Calculated properties

Task: estimate the r2SCAN meta-GGA result for Sr3Au2Zn4 [C2/m].
Answer: nearest-neighbour Zn–Zn distance 2.57 Å, minimum gold–zinc bond distance d_min 2.62 Å and minimum strontium–gold bond distance d_min 3.33 Å

Q: What does r2SCAN meta-GGA give for the 121Sb Mössbauer spectrum of ScRh6Sb4 [P-6m2]?
A: The average Mössbauer isomer shift (IS) referenced to InSb is 2.34 mm/s.

Q: What does r2SCAN meta-GGA give for TlIn2AlF6 [P-1]?
A: The V/N is 16.9 Å³/atom.

Task: estimate the r2SCAN+U result for Mn₆VO₁₂ [R-3].
Answer: volume scaling exponent of the magnetic moment 0.49 and bulk modulus under hydrostatic loading 193 GPa